| compound | system | functional | remark | result |
|---|---|---|---|---|
| rupture of the Y–O linkage of Y(OH)$_2$(H$_2$O)–OSi(OH)$_3$ (a molecular model of yttrium silicate) on reaction with HF in water | pathway with the entering group first bound to the metal, at 1 M etchant with 3 more explicit waters | PBE0-D3(BJ)/SMD//B3LYP-D4 | this method missed its lab check; includes the metal's uptake of water; the metal may hold too few waters; forms with a further bridge, which can be much lower, were left out | Gibbs energy change ΔG for forming the prereaction complex from the separated reactants at 25 °C -65.2 kJ mol⁻¹; relative Gibbs energy of TS1 (Y-F formation, 25 °C, separated reactants taken as zero) -47.6 kJ mol⁻¹; G(first intermediate) − G(separated reactants) at 25 °C (intermediate with the bond intact and a new non-water group on the metal) -87.1 kJ mol⁻¹; ΔG(TS2, 2 H transfers) vs. separated reactants at 25 °C -64.1 kJ mol⁻¹; Gibbs energy of the 2nd intermediate with respect to the infinitely separated reactants at 25 °C (bond retained, new group other than water coordinated to the metal) -63.0 kJ mol⁻¹; Gibbs free energy of TS3 (Y-O bond cleavage) relative to the separated reactants at 25 °C -50.1 kJ mol⁻¹ |
| reaction in water of the OH⁻ anion with the silicon nitride model compound SiH(OH)$_2$-NHSiH$_3$ to break the Si–N bond | with 3 extra explicit water molecules and 1 M etchant, via an associative route | ωB97M-V/C-PCM//B3LYP-D4 | this method missed its lab check | Gibbs energy change ΔG for forming the prereaction complex from the separated reactants at 25 °C -7.7 kJ mol⁻¹; free energy of TS1 with respect to the isolated reactants at 25 °C (Si–O formation with 2 H transfers) 34.9 kJ mol⁻¹; G$_{rel}$ of the 1st intermediate (adduct, T = 25 °C, referenced to separated reactants) 9.0 kJ mol⁻¹; relative Gibbs energy of TS2 (hydrogen transfer, 25 °C, separated reactants as zero) 39.8 kJ mol⁻¹; relative Gibbs energy of the adduct INT2 (25 °C, separated reactants as zero) 35.1 kJ mol⁻¹; ΔG(separated reactants → product complex) at 25 °C -38.7 kJ mol⁻¹ |
| Ge-Si oxidation reaction of GeH(GeH$_3$)$_2$-SiH$_3$ (a molecular model of SiGe) with aqueous peroxyacetic acid | oxidation in a single elementary step, 1 molar etchant, 3 more waters included explicitly | LC-ωPBE-D3(BJ)/SMD//B3LYP-D4 | this method missed its lab check | Gibbs energy change ΔG for forming the prereaction complex from the separated reactants at 25 °C 16.8 kJ mol⁻¹; Gibbs energy of the transition state relative to the separated reactants (Ge-O forms, Si-O forms, Ge-Si breaks, O-O breaks and 4 H transfers, 25 °C) 126.0 kJ/mol; ΔG(separated reactants → product complex) at 25 °C -393.8 kJ mol⁻¹ |
| attack by water, facilitated by aqueous H$_2$PO$_4$⁻, that cleaves the Si–N linkage of a Si(NH$_2$)$_3$-NH$_2$ cluster representing silicon nitride | with 3 extra explicit water molecules and 1 M etchant, via an associative route | ωB97M-V/SMD//B3LYP-D4 | this method missed its lab check | Gibbs energy change ΔG for forming the prereaction complex from the separated reactants at 25 °C 12.7 kJ mol⁻¹; relative Gibbs energy of TS1 (Si-O formation, 25 °C, separated reactants taken as zero) 27.8 kJ mol⁻¹; G$_{rel}$ of the 1st intermediate (adduct, T = 25 °C, referenced to separated reactants) -18.1 kJ mol⁻¹; ΔG(TS2, 2 H transfers) vs. separated reactants at 25 °C 1.1 kJ mol⁻¹; relative Gibbs energy of the adduct INT2 (25 °C, separated reactants as zero) -47.3 kJ mol⁻¹; ΔG(isolated reactants → TS3) at 25 °C with the Si-O bond forming in TS3 22.3 kJ mol⁻¹ |
| aqueous cleavage of the Si-O bond of SiF2-O in the ring SiF2O(SiH2O)3 (a cluster model of SiO2) by HF | with 3 extra explicit water molecules and 1 M etchant, via an associative route | LC-ωPBE-D3(BJ)/SMD//B3LYP-D4 | this method missed its lab check | Gibbs energy change ΔG for forming the prereaction complex from the separated reactants at 25 °C 24.0 kJ mol⁻¹; Gibbs energy of activation for TS1 measured from the separated reactants (Si-F formation and H transfer, 25 °C) 26.4 kJ mol⁻¹; G$_{rel}$ of the 1st intermediate (adduct, T = 25 °C, referenced to separated reactants) 9.8 kJ mol⁻¹; ΔG‡(TS2) with respect to the separated reactants for Si–O bond formation at 25 °C 47.0 kJ mol⁻¹; relative Gibbs energy of the adduct INT2 (25 °C, separated reactants as zero) 36.8 kJ mol⁻¹; Gibbs free energy of the third intermediate (adduct) relative to the separated reactants at 25 °C 29.9 kJ mol⁻¹ |
| the aqueous cleavage of the Si-O bond of Si(OH)3-OSi(OH)3 (a cluster model of SiO2) by F⁻ | 1 further explicit water, etchant at 1 mol/L, associative path | PBE0-D3(BJ)/SMD//B3LYP-D4 | this method missed its lab check; with so few waters the separated reactants lie too high, so the etchant seems too reactive | Gibbs energy change ΔG for forming the prereaction complex from the separated reactants at 25 °C -40.7 kJ mol⁻¹; relative Gibbs energy of TS1 (Si-F formation, 25 °C, separated reactants taken as zero) -4.3 kJ mol⁻¹; Gibbs free energy of the intermediate (adduct) relative to the separated reactants at 25 °C -23.2 kJ mol⁻¹; Gibbs free energy change ΔG on going from the separated reactants to the second TS (Si–O scission) at 25 °C 12.0 kJ mol⁻¹; ΔG(separated reactants → product complex) at 25 °C -15.9 kJ mol⁻¹ |
| wet-etch step in which aqueous H$_2$PO$_4$⁻ breaks the Si-O bond of the SiO$_2$ cluster model Si(OSiH$_3$)F$_2$-OSiH$_3$ | with 3 extra explicit water molecules and 1 M etchant, via an associative route | PBE0-D3(BJ)/SMD//B3LYP-D4 | this method missed its lab check | Gibbs energy change ΔG for forming the prereaction complex from the separated reactants at 25 °C 27.3 kJ mol⁻¹; G$_{rel}$ of the 1st intermediate (adduct, T = 25 °C, referenced to separated reactants) 6.8 kJ mol⁻¹; ΔG‡(TS2) with respect to the separated reactants for Si–O bond formation at 25 °C 38.5 kJ mol⁻¹; relative Gibbs energy of the adduct INT2 (25 °C, separated reactants as zero) 24.7 kJ mol⁻¹; Gibbs free energy of the third intermediate (adduct) relative to the separated reactants at 25 °C 41.4 kJ mol⁻¹; relative Gibbs energy of intermediate 4 (adduct, 25 °C, separated reactants taken as zero) 39.2 kJ mol⁻¹ |
| aqueous GeH(GeH$_3$)F-H + OH⁻ reaction (Ge–H scission in a cluster model of Ge) | with 3 extra explicit water molecules and 1 M etchant, via an associative route | ωB97M-V/SMD//B3LYP-D4 | this method missed its lab check | Gibbs energy change ΔG for forming the prereaction complex from the separated reactants at 25 °C 32.1 kJ mol⁻¹; G$_{rel}$ of the 1st intermediate (adduct, T = 25 °C, referenced to separated reactants) -2.7 kJ mol⁻¹; relative Gibbs energy ΔG of INT2 (bond cleaved, incoming group bound to the central atom, 25 °C, separated reactants as zero) 91.8 kJ mol⁻¹; ΔG(separated reactants → product complex) at 25 °C -24.8 kJ mol⁻¹ |
| hydrolysis of the Ge–H bond in the germanium cluster model GeH(GeH$_3$)F–H in aqueous solution | extra explicit H2O: 3, medium: pure water, mechanism: associative | ωB97M-V/SMD//B3LYP-D4 | this method missed its lab check | Gibbs energy change ΔG for forming the prereaction complex from the separated reactants at 25 °C 20.6 kJ mol⁻¹; Gibbs free energy of the intermediate (adduct) relative to the separated reactants at 25 °C 15.3 kJ mol⁻¹; G$_{rel}$ of TS2 (Ge-H scission, 4 H transfers, T = 25 °C, isolated reactants as zero) 142.3 kJ mol⁻¹; ΔG(separated reactants → product complex) at 25 °C -0.9 kJ mol⁻¹ |
| Si–O bond-breaking step in the wet etching of SiO$_2$ (modeled by the Si(OSiH$_3$)$_3$-OH cluster) by aqueous HF with acetic acid | microsolvated by 3 additional H2O, c(preassociated etchant) = 1 mol/L, associative path | r2SCAN-D4/SMD//B3LYP-D4 | this method missed its lab check | Gibbs energy change ΔG for forming the prereaction complex from the separated reactants at 25 °C 21.4 kJ mol⁻¹; Gibbs energy of activation for TS1 measured from the separated reactants (Si-F formation and H transfer, 25 °C) 45.1 kJ mol⁻¹; G$_{rel}$ of the 1st intermediate (adduct, T = 25 °C, referenced to separated reactants) 33.7 kJ mol⁻¹; relative Gibbs energy of the adduct INT2 (25 °C, separated reactants as zero) 23.6 kJ mol⁻¹; Gibbs free energy of TS3 (Si-O bond cleavage) relative to the separated reactants at 25 °C 33.7 kJ mol⁻¹; ΔG(separated reactants → product complex) at 25 °C 8.5 kJ mol⁻¹ |
| aqueous-phase hydrolysis of the B-O linkage by H$_3$O⁺ in the B(OH)$_2$-OB(OH)$_2$ cluster representing B$_2$O$_3$ | with 3 extra explicit water molecules and 1 M etchant, via an associative route | DLPNO-CCSD(T)/CBS//B3LYP-D4 plus ωB97M-V/SMD solvation | this method missed its lab check; probably too high, as the hydronium must stay beside the bond | Gibbs energy change ΔG for forming the prereaction complex from the separated reactants at 25 °C 29.9 kJ mol⁻¹; relative Gibbs energy of TS1 (B-O formation, 25 °C, separated reactants taken as zero) 69.3 kJ mol⁻¹; G$_{rel}$ of the 1st intermediate (adduct, T = 25 °C, referenced to separated reactants) 58.7 kJ mol⁻¹; relative Gibbs energy of TS2 (hydrogen transfer, 25 °C, separated reactants as zero) 64.9 kJ mol⁻¹; relative Gibbs energy of the adduct INT2 (25 °C, separated reactants as zero) 63.5 kJ mol⁻¹; relative Gibbs energy of TS3 (B-O scission and H transfer, 25 °C, separated reactants = 0) 67.9 kJ mol⁻¹ |
| Ge–Si bond cleavage in Ge(GeH$_3$)$_2$(OH)-SiH$_3$ (a cluster model of SiGe) by F⁻ in aqueous solution | direct reaction in 1 M etchant without forming an adduct, 3 extra explicit solvent waters | ωB97M-V/C-PCM//B3LYP-D4 | this method missed its lab check | Gibbs energy change ΔG for forming the prereaction complex from the separated reactants at 25 °C 29.2 kJ mol⁻¹; free energy at 25 °C of the bond-cleaved intermediate with a new group on the centre, relative to the isolated reactants 131.0 kJ mol⁻¹; relative Gibbs energy of TS2 (hydrogen transfer, 25 °C, separated reactants as zero) 136.6 kJ mol⁻¹; ΔG(separated reactants → product complex) at 25 °C 40.2 kJ mol⁻¹ |
| reaction in water of the OH⁻ anion with the silicon nitride model compound Si(OH)$_3$-NH$_2$ to break the Si–N bond | 1 further explicit water, etchant at 1 mol/L, associative path | DLPNO-CCSD(T)/CBS//B3LYP-D4 plus ωB97M-V/SMD solvation | this method missed its lab check; with so few waters the separated reactants lie too high, so the etchant seems too reactive | Gibbs energy change ΔG for forming the prereaction complex from the separated reactants at 25 °C -20.7 kJ mol⁻¹; Gibbs energy of activation for TS1 measured from the separated reactants (Si-O formation and H transfer, 25 °C) 29.9 kJ mol⁻¹; G$_{rel}$ of the 1st intermediate (adduct, T = 25 °C, referenced to separated reactants) -6.7 kJ mol⁻¹; relative Gibbs energy of TS2 (hydrogen transfer, 25 °C, separated reactants as zero) 10.9 kJ mol⁻¹; relative Gibbs energy of the adduct INT2 (25 °C, separated reactants as zero) -5.1 kJ mol⁻¹; Gibbs free energy of the third intermediate (adduct) relative to the separated reactants at 25 °C -10.5 kJ mol⁻¹ |
| hydrolysis of the Si-Si bond in Si(SiH$_3$)$_2$F-SiH$_3$ (a cluster model of silicon) in aqueous solution | extra explicit H2O: 3, medium: pure water, mechanism: associative | LC-ωPBE-D3(BJ)/SMD//B3LYP-D4 | this method missed its lab check | Gibbs energy change ΔG for forming the prereaction complex from the separated reactants at 25 °C 15.9 kJ mol⁻¹; Gibbs free energy of the intermediate (adduct) relative to the separated reactants at 25 °C 71.7 kJ mol⁻¹; Gibbs energy at 25 °C of the second activated complex (Si–Si bond scission and 2 hydrogen transfers) taking the separated reactants as zero 113.8 kJ mol⁻¹; ΔG(separated reactants → product complex) at 25 °C -64.3 kJ mol⁻¹ |
| the aqueous cleavage of the Si-N bond of Si(NH2)2F-NHSiH3 (a cluster model of silicon nitride) by acid hydrolysis with H3O⁺ | 1 further explicit water, etchant at 1 mol/L, associative path | ωB97M-V/C-PCM//B3LYP-D4 | this method missed its lab check; with so few waters the separated reactants lie too high, so the etchant seems too reactive | Gibbs energy change ΔG for forming the prereaction complex from the separated reactants at 25 °C -30.8 kJ mol⁻¹; relative Gibbs energy of TS1 (Si-O formation, 25 °C, separated reactants taken as zero) -29.1 kJ mol⁻¹; G$_{rel}$ of the 1st intermediate (adduct, T = 25 °C, referenced to separated reactants) -44.5 kJ mol⁻¹; ΔG(TS2, 2 H transfers) vs. separated reactants at 25 °C -17.4 kJ mol⁻¹; relative Gibbs energy of the adduct INT2 (25 °C, separated reactants as zero) -107.3 kJ mol⁻¹; relative Gibbs energy of TS3 at 25 °C (Si-O bond formation and H transfer, separated reactants = 0) -32.6 kJ mol⁻¹ |
| the aqueous oxidation of the Ge-Ge bond of Ge(SiH3)2(OH)-GeH3 (a cluster model of SiGe) by peracetic acid | 3 further explicit waters, etchant at 1 mol/L, one-step oxidation | ωB97M-V/C-PCM//B3LYP-D4 | this method missed its lab check | Gibbs energy change ΔG for forming the prereaction complex from the separated reactants at 25 °C 26.9 kJ mol⁻¹; ΔG(separated reactants → product complex) at 25 °C -346.0 kJ mol⁻¹ |
| the aqueous cleavage of the Hf-N bond of Hf(OH)3-NHHf(OH)3 (a cluster model of the oxidised surface of a nitride of Hf) by OH⁻ | 3 further explicit waters, etchant at 1 mol/L, hydrolysis | ωB97M-V/C-PCM//B3LYP-D4 | this method missed its lab check; includes the metal's uptake of water; the metal may hold too few waters; forms with a further bridge, which can be much lower, were left out | Gibbs energy change ΔG for forming the prereaction complex from the separated reactants at 25 °C -220.7 kJ mol⁻¹; transition-state Gibbs energy with respect to the separated reactants (Hf–N scission, 25 °C) -174.5 kJ mol⁻¹; ΔG(separated reactants → product complex) at 25 °C -228.1 kJ mol⁻¹ |
| the aqueous cleavage of the Ga-N bond of Ga(OH)2(H2O)-NHGa(OH)2(H2O) (a cluster model of GaN) by OH⁻ | 3 further explicit waters, etchant at 1 mol/L, hydrolysis | LC-ωPBE-D3(BJ)/SMD//B3LYP-D4 | this method missed its lab check; includes the metal's uptake of water; the metal may hold too few waters; forms with a further bridge, which can be much lower, were left out | Gibbs energy change ΔG for forming the prereaction complex from the separated reactants at 25 °C -49.5 kJ mol⁻¹; transition-state Gibbs energy with respect to the separated reactants (Ga–N scission, 25 °C) 17.7 kJ mol⁻¹; ΔG(separated reactants → product complex) at 25 °C -53.0 kJ mol⁻¹ |
| OH⁻-induced Si–H bond rupture in Si(SiH$_3$)F$_2$-H (a molecular model of silicon) in aqueous media | with 3 extra explicit water molecules and 1 M etchant, via an associative route | LC-ωPBE-D3(BJ)/SMD//B3LYP-D4 | this method missed its lab check | Gibbs energy change ΔG for forming the prereaction complex from the separated reactants at 25 °C 36.7 kJ mol⁻¹; Gibbs free energy of the intermediate (adduct) relative to the separated reactants at 25 °C -53.7 kJ mol⁻¹; G$_{rel}$ of TS2 (Si-H scission, 3 H transfers, T = 25 °C, isolated reactants as zero) 25.6 kJ mol⁻¹; ΔG(separated reactants → product complex) at 25 °C -138.4 kJ mol⁻¹ |
| aqueous-phase oxidation of the germanium–hydrogen bond of Ge(GeH$_3$)$_2$F-H, a cluster representing germanium, by peroxyacetic acid | stepwise oxidation mechanism, 3 additional explicit waters, etchant concentration 1 mol/L | r2SCAN-D4/SMD//B3LYP-D4 | this method missed its lab check | Gibbs energy change ΔG for forming the prereaction complex from the separated reactants at 25 °C 25.1 kJ mol⁻¹; Gibbs free energy of the intermediate (adduct) relative to the separated reactants at 25 °C 24.7 kJ mol⁻¹; Gibbs energy of the second transition state relative to the separated reactants (Ge-O forms, H-O forms, Ge-H breaks, Ge-O breaks and O-O breaks, 25 °C) 61.1 kJ/mol; ΔG(separated reactants → product complex) at 25 °C -359.1 kJ mol⁻¹ |
| aqueous cleavage of the In-O bond of In(OH)2(H2O)-OZn(OH)(H2O)2 (a cluster model of an oxide of In, Ga, Zn or Sn, such as IGZO or ITO) by HF | pathway with the entering group first bound to the metal, at 1 M etchant with 3 more explicit waters | ωB97M-V/SMD//B3LYP-D4 | this method missed its lab check; includes the metal's uptake of water; the metal may hold too few waters; forms with a further bridge, which can be much lower, were left out | Gibbs energy change ΔG for forming the prereaction complex from the separated reactants at 25 °C -37.7 kJ mol⁻¹; relative Gibbs energy of TS1 (In-F formation, 25 °C, separated reactants taken as zero) 2.5 kJ mol⁻¹; G(first intermediate) − G(separated reactants) at 25 °C (intermediate with the bond intact and a new non-water group on the metal) -45.2 kJ mol⁻¹; ΔG(TS2, 2 H transfers) vs. separated reactants at 25 °C -4.9 kJ mol⁻¹; Gibbs energy of the 2nd intermediate with respect to the infinitely separated reactants at 25 °C (bond retained, new group other than water coordinated to the metal) -10.7 kJ mol⁻¹; Gibbs free energy of TS3 (In-O bond cleavage) relative to the separated reactants at 25 °C -3.0 kJ mol⁻¹ |
| aqueous-phase F⁻ attack that cleaves the Si–N bond of the SiN_x model cluster Si(NH$_2$)$_3$-NH$_2$ | with 3 extra explicit water molecules and 1 M etchant, via an associative route | LC-ωPBE-D3(BJ)/SMD//B3LYP-D4 | this method missed its lab check | Gibbs energy change ΔG for forming the prereaction complex from the separated reactants at 25 °C 28.0 kJ mol⁻¹; relative Gibbs energy of TS1 (Si-F formation, 25 °C, separated reactants taken as zero) 80.7 kJ mol⁻¹; G$_{rel}$ of the 1st intermediate (adduct, T = 25 °C, referenced to separated reactants) 62.5 kJ mol⁻¹; relative Gibbs energy of TS2 (hydrogen transfer, 25 °C, separated reactants as zero) 61.4 kJ mol⁻¹; relative Gibbs energy of the adduct INT2 (25 °C, separated reactants as zero) 42.1 kJ mol⁻¹; Gibbs free energy of TS3 (Si-N bond cleavage) relative to the separated reactants at 25 °C 70.2 kJ mol⁻¹ |
| Ge–H oxidation reaction between the germanium model cluster Ge(GeH$_3$)$_3$-H and H$_2$O$_2$ in water | oxidation in a single elementary step, 1 molar etchant, 3 more waters included explicitly | ωB97M-V/SMD//B3LYP-D4 | this method missed its lab check | Gibbs energy change ΔG for forming the prereaction complex from the separated reactants at 25 °C 27.9 kJ mol⁻¹; ΔG(separated reactants → product complex) at 25 °C -333.6 kJ mol⁻¹ |
| aqueous oxidation of the Si-Si bond of Si(SiH3)2(OH)-SiH3 (a cluster model of silicon) by H2O2 with F⁻ | 1 mol dm⁻³ preassociated etchant, 3 further water molecules treated explicitly, oxidation in more than one elementary step | LC-ωPBE-D3(BJ)/SMD//B3LYP-D4 | this method missed its lab check | Gibbs energy change ΔG for forming the prereaction complex from the separated reactants at 25 °C 6.8 kJ mol⁻¹; Gibbs energy of activation for TS1 measured from the separated reactants (Si-O formation and H transfer, 25 °C) 67.8 kJ mol⁻¹; ΔG(INT) vs. separated reactants (bond intact, 25 °C) 66.6 kJ mol⁻¹; TS2 free energy relative to the sum of the isolated reactants (Si-O forms as Si-Si and O-O break with H transfer, T = 25 °C) 98.6 kJ mol⁻¹; ΔG(separated reactants → product complex) at 25 °C -490.6 kJ mol⁻¹ |